We ran r²SCAN on a nitrogen self-interstitial ($\mathrm{N_{i}}$) in w-aluminum nitride (charge +3, atom: Al with 3 N at 1.81 Å, 2.4 Å from the defect) and found that its Bader charge of Al (ground state) is 2.37 e and its change in the Bader charge of Al (from the perfect crystal) is -0.03 e.